Simulation summary

With r2SCAN meta-GGA, we obtain for melilite-type Ba2CuGe2O7 a maximum site-projected spin moment of 0.694 μB.
With r2SCAN meta-GGA, we obtain for PtNi2B (Cmcm) a Debye temperature from elastic constants of 349.5 K.
Calculations on the Pb_In defect in MoPd6In intermetallic (P4/mmm) (site fraction 1/4) with r2SCAN meta-GGA yield an electronic DOS in a window of about ±0.4 eV centered on the Fermi energy of 0.548 states/eV per atom, a degree of spin polarisation around EF of 40.19 %, a M_tot per cell of 5.074 μB and a maximum site-projected spin moment of 1.092 μB.
With TM, we obtain for TaCo3Al2 intermetallic (P4/mmm) (remark: doubtful: the average over energy may be far from the value at the Fermi level itself, and can even change the other way) an electronic DOS in a window of about ±0.4 eV centered on the Fermi energy of 0.542 states/eV per atom.
Calculations on Zn2SnGeP4 (I-4) with r2SCAN meta-GGA yield a theoretical Eg of 1.38 eV.
Calculations on a (11-20) slab of UHg2 intermetallic (P6/mmm) (10.1 Å slab) with GGA-PBEsol yield a net magnetization of 1.07 μ_B/atom.
Calculations on the titanium selenide TiSe3 (P2_1/m) with HSE06+D3 yield a theoretical Eg of 0.63 eV.
With DFT-LDA, we obtain for the In_Pt defect in NbPt2 intermetallic (Immm) (site fraction 1/18) an electronic DOS in a window of about ±0.4 eV centered on the Fermi energy of 0.544 states/eV per atom.
Calculations on the I_Te defect (site 2 of 2) in Zn5STe4 (Cm) (site fraction 1/12) with r2SCAN meta-GGA yield a substitutional energy of 1.42 eV.
With GGA-PBEsol, we obtain for the (010) surface of Sn2Te5 (C2/m) (6.4 Å film) a γ_surf of 0.33 J/m².
Calculations on Sr4Au3Bi intermetallic (I4/mmm) with optB88-vdW yield an electronic DOS in a window of about ±0.4 eV centered on the Fermi energy of 0.498 states/eV per atom.
With GGA-PBEsol, we obtain for a (110) slab of CaAuIn2 intermetallic (Cmcm) (8.4 Å slab) a γ_surf of 0.96 J/m².
Calculations on Co3LiGa2 intermetallic (P4/mmm) with r2SCAN+rVV10 yield a net magnetization of 0.49 μ_B/atom.
Calculations on Al5P4As (Cm) with DFT-LDA yield a harmonic mean of the directional hole effective masses of 0.360 m_e.
With r2SCAN meta-GGA, we obtain for a sheet of WSSe (Pmma) (1 layer) a harmonic mean of the directional hole effective masses of 0.420 m_e.
Calculations on the neutral H_i defect in Nb6WIr intermetallic (Amm2) (calculated in a cell of 32 atoms) with r2SCAN meta-GGA yield a largest displacement of a host atom of 0.061 Å.